First-principles data

Task: estimate the r2SCAN+U result for SrMn3(PO4)3 [Imma, no. 74].
Answer: energy of formation -2.61 eV/atom

Q: What does r2SCAN+rVV10 give for LaAgCdAs2 [P3m1, no. 156]?
A: The energy of formation is -0.83 eV/atom.

Task: estimate the r2SCANh result for LiCu15P16N32 [I-4, no. 82].
Answer: energy of formation -0.36 eV/atom

Q: What does r²SCAN give for ScNi4As2 [P42/mnm]?
A: The energy of formation is -0.61 eV/atom.

Task: estimate the r²SCAN result for Hf2MoIn [P4/mmm].
Answer: energy of formation -0.28 eV/atom

Q: What does r²SCAN give for Ti5Hg3 [P4/mmm, no. 123]?
A: The energy of formation is -0.11 eV/atom.

Q: What does r²SCAN give for TlAg7Al8S16 [I-4, no. 82]?
A: The energy of formation is -0.90 eV/atom.

Q: What does r2SCANh give for Ca35WN12Te18 [P1]?
A: The energy of formation is -1.49 eV/atom.